[DFT (PBEsol)] Al3ZnC3 (R3m) (remark: doubtful): density of states within about 0.4 eV of the Fermi level = 0.387 states/eV per atom
[DFT (PBE)] W2Nb(0 1 0) slab (Fmmm), 4.6 Å thick film: density of states within about 0.2 eV of the Fermi level = 1.096 states/eV per atom
[PET-MAD-S 1.6 (machine-learned potential)] TaSe2 (tantalum diselenide) (P6_3/mmc), Cl_Se, 1 out of 16 (remark: doubtful: it includes the strain energy of another functional's geometry): substitution energy = -0.75 eV
[PET-OMAD-S (machine-learned potential)] TiN (titanium mononitride) (P6_3/mmc), (10-10) face, 5.0 Å thick film: surface energy = 2.25 J/m2